Computed values

1. Fe5Pt3 [I-4m2]: PBEsol net magnetic moment μ 1.8 μB per atom
2. CoIr9Ru2 [P4/mmm, #123], ε_biax = +2.4% in the (001) plane: r2SCAN (remark: doubtful) net magnetic moment μ 0.2 μB per atom
3. Ag2BaMnS4 [I222, #23]: PBEsol net magnetic moment μ 0.4 μB per atom
4. Co4Ge3Ti [I4/mmm, #139], +2.4% biaxial strain parallel to (001), zero out-of-plane strain: r2SCAN net magnetic moment μ 0.5 μB per atom
5. Al5Mn2Re [Amm2, #38]: r2SCAN net magnetic moment μ 0.7 μB per atom
6. Ta3RhFe2Al3 [P-62m], on the lattice of Hf3RhFe2Al3: r2SCAN+rVV10 net magnetic moment μ 0.2 μB per atom
7. AgBaCrTe3 [P2_1/m, #11], FM: r2SCAN net magnetic moment μ 0.5 μB per atom
8. Mn2Se6Ti [P-3m1, #164], under 4 GPa: PBEsol+SOC net magnetic moment μ 0.6 μB per atom